Calculated properties

We ran r²SCAN+rVV10 on a gain peak (mostly the O-H stretch of OH bonded to Hf; the highest in wavenumber of 3 such) in the infrared difference spectrum (after less before, reacting groups only, field normal to the surface, 20 cm-1 line width) of the step O-Hf(C5H5)(OH)2* + H2O → O-Hf(OH)3* + CpH (earlier: HfCp(NMe2)3 binds at O-H and loses NMe2 as HNMe2, then H2O replaces the grafted group's NMe2 with OH, releasing HNMe2 (twice)) on α-cristobalite SiO2(101) with 4.9 single silanols per nm² (1.6 nm² cell) (remark: such values missed their lab check in r2SCAN+rVV10; the product may have lower forms) and found that its vibrational frequency in the harmonic approximation is 3940 1/cm.